Computed values

Q: What does evGW@r²SCAN give for Y3AlTe6 in R-3 (at 4 GPa)?
A: The calculated VBM–CBM gap is 0.91 eV.

Q: What does TPSS give for Mg2SnO4 in C2/m?
A: The formation energy per atom is -2.32 eV per atom.

Task: estimate the v2-sregTM result for AgNi2VS4 in P-42m (+1% biaxial strain in the (001) plane) (remark: doubtful: the average over energy may be far from the value at the Fermi level itself, and can even change the other way).
Answer: electronic DOS in a window of about ±0.2 eV centered on the Fermi energy 0.593 states/eV per atom

Q: What does AM05 give for BaCa2Sn in Cmcm (+0.8% biaxial strain in the (001) plane)?
A: The V/N is 38.8 A^3/atom.